DFT results

trifluoroacetylacetone (enol) adsorbed on Ru(0001), with a quarter layer of O in hcp hollows (2×2), coverage 0.99 per nm², intact / vdW-DF2 / d_min(O_ads-Ru_surf) 2.14 angstrom
HCOOH on clean RuO₂(110), coverage 0.85 per nm², intact / rev-vdW-DF2 (remark: at best metastable, as a reacted form is lower in r2SCAN+rVV10) / d_min(O_ads-Ru_surf) 2.12 angstrom
SiMe3(OMe) adsorbed on bare RuAl(110), coverage 1.00 per nm², intact / r²SCAN+rVV10 (remark: at best metastable, as a reacted form is lower in r2SCAN+rVV10) / d_min(O_ads-Ru_surf) 2.34 angstrom / largest change in Si-O bond length on adsorption 0.042 angstrom / largest change in C-H bond length on adsorption 0.025 angstrom / largest change in C-O bond length on adsorption 0.022 angstrom